DFT results

When a Ba atom occupying a Hf lattice site in monoclinic hafnium oxide (charge -2, atom: Hf with 7 O at 2.01 to 2.36 Å, 3.4 Å from the defect) is calculated with HSE06 ΔSCF on r2SCAN geometries (remark: such values missed their lab check, which had only other elements; the frozen core may make Hf's shifts 10 to 20% too large), the Hf 4f binding energy shift with respect to the pristine bulk is -0.64 eV.

We ran r2SCAN ΔSCF on HSE06 geometries on a Hf atom (bonded to 5 O at 1.89 to 2.20 Å; 1.3 Å into the monoclinic HfO2 from the interface) in a stack of m-HfO2(001)/a-SiO2 heterostructure (remark: atoms' shifts narrowly missed their lab check; one small model of the interface; the frozen core made Hf's shifts 21% too large in test molecules) and found that its Hf 4f photoemission peak shift on the binding-energy scale, measured from the mean position inside the monoclinic-phase HfO2 is 0.00 eV.